Calculated properties

C1 W2 (space group P-31m, no. 162), vacancy-mediated osmium diffusion, substitutional on the W site, paired with V_W / optB86b-vdW on r²SCAN geometries (remark: the same calculation in r2SCAN missed its lab check) / activation energy of diffusion at a fixed vacancy concentration 2.43 eV